* Ge dangling bond (backed by two Si and one Ge) with added NH2 near the interface of SiO2 on relaxed Si0.5Ge0.5(001), 0.9 Å into the Si0.5Ge0.5 from interface 1: HISS (remark: one site in one model; the site was built around H, so may be tight; a lower structure may be missing; the passivant also bonds to other atoms; its rebonding leaves an atom further out short of a bond; not checked against measurements) NH2 binding energy (positive = bound) vs. the free radical, charge state +1 before and after 3.56 eV, NH2 dissociation energy to the free NH2 radical, Fermi level at the valence-band edge of Si0.5Ge0.5 3.25 eV
* a Si dangling bond (backed by two Si and one O) with added NH2 near the interface of Al2O3 on Si(001), 0.6 Å into the Si from interface 2, the lower (001) face of Si against Al2O3: HISS (remark: one site in one model; the site was built around H, so may be tight; a lower structure may be missing; the passivant also bonds to other atoms; not checked against measurements) NH2 binding energy (positive = bound) vs. the free radical, charge state 0 before and after 4.41 eV, energy released on binding a free NH2 radical, E_F at the VBM of Si 4.00 eV, E_bind (gas-phase NH2 radical reference, >0 = bound), E_F at midgap of Si 4.41 eV, E_bind (gas-phase NH2 radical reference, >0 = bound), E_F = E_CBM of Si 3.78 eV